Calculations on the (010) surface of Ti2TaNb3 (P-1) (10.7 Å film) with r2SCAN-L yield a density of states within about 0.2 eV of the Fermi energy of 1.451 states/eV per atom.
Calculations on the (101) surface of Cu₂ZnBr₄ (I-42m, tetragonal) (10.0 Å thick film) with LDA yield a computed E_gap of 1.89 eV.
With mBJ, we obtain for SiO₂ (Ibam, orthorhombic) a median optical transition energy E_med of 16.73 eV.
Calculations on a (100) film of YMnSiN (thickness: approx. 7 Å, indexing: ordered cell) with HSE06 (remark: doubtful) yield a work function φ of 3.63 eV.
With HSE06, we obtain for KLuO₂ (P6₃/mmc, hexagonal) a computed E_gap of 5.33 eV.
Calculations on IrAl₂ (P-62m, hexagonal) with r2SCAN+SOC (remark: doubtful: it includes the strain energy of another functional's geometry) yield an E_f of -0.82 eV/atom.
Calculations on ScIn2Al2N5 (Cm) with optB88-vdW yield a computed widest band gap in the vicinity of the Fermi level of 1.986 eV and a computed energy of the lowest unoccupied state relative to the highest occupied state of 1.986 eV.
With LDA, we obtain for the (110) surface of AgSbTe₂ (Fd-3m, cubic) (9.0 Å thick film) (remark: doubtful: the k-mesh, or the interpolation on it, may be too coarse) a work function φ of 4.68 eV.